Calculated properties

[GW (G₀W₀@r2SCAN)] SnSi2 in I-4m2: calculated Eg = 0.8 eV
[PET-OMAD-S (machine-learned potential)] B2Al4P3As3 in P3m1: volume per atom = 18 A^3/atom